DFT results

HfSi<sub>2</sub> (hafnium disilicide) (space group Cmcm, No. 63), brittle cleavage parallel to the (001) crystallographic plane, C49 structure, axes c < a < b | r2SCAN meta-GGA (remark: this method missed its lab check; leaves out plastic flow and lattice trapping) | minimum Griffith mode-I fracture toughness over crack-front directions: 0.90 MPa m^0.5 | ideally brittle (Griffith) mode I toughness, maximised over crack front orientation: 0.93 MPa m^0.5